monoclinic wolframite-type copper tungstate by derived from Berry phases for the Born charges (r2SCAN+U) => largest principal component of the Born dynamical charge on tungsten 7.38 e
rhombohedral NpO₆W (space group R3̄) by derived from Berry phases for the Born charges (r2SCAN+U) => largest principal component of the Born dynamical charge on tungsten 11.92 e